DFT results

| compound | symmetry | theory | volume [Å3/atom] |
|---|---|---|---|
| orthorhombic dimolybdenum pentoxide | Cmm2, No. 35 | r2SCAN+U | 14 |